Ir3CaSrO8 (space group No. 160) was studied in r2SCAN (remark: doubtful: it includes the strain energy of another functional's geometry), where its formation energy from the elements equals -1.60 eV per atom.

Within PBE, InLi2Cl5 (space group No. 87) is found to have a formation energy from the elements of -1.40 eV per atom.

Within PBEsol, H2HgGeO4 (space group No. 26) is found to have a formation energy from the elements of -1.10 eV per atom.

Within MACE-MPA-0 (machine-learned potential), SnPbCsCl5 (space group No. 69) is found to have a formation energy from the elements of -1.46 eV per atom.

ordered PdVGe0.5Si1.5 (space group No. 6) was studied in PBE, where its formation energy from the elements equals -0.34 eV per atom.

K3Cl2Br (space group No. 187) was studied in PBE, where its formation energy from the elements equals -1.91 eV per atom.

AlInO3 (space group No. 167) was studied in PBE+D3(BJ), where its formation energy from the elements equals -2.31 eV per atom.

Co3Ta3Ge2Si (space group No. 11) was studied in PBE, where its formation energy from the elements equals -0.49 eV per atom.